Calculated properties

rVV10 predicts that triclinic C10H14O4Pt [P-1, no. 2] (+1% biaxial strain in the (001) plane) has a strain energy of 0.140 meV/atom and an avg. in-plane stress (+ = tension) of 0.241 GPa.
PET-OMat-S (machine-learned potential) predicts that tetragonal GaAlCo2Ta8 [P422, no. 89] (-3% biaxial strain in the (001) plane) has a strain energy of 33.87 meV/atom and an avg. in-plane stress (+ = tension) of -11.60 GPa.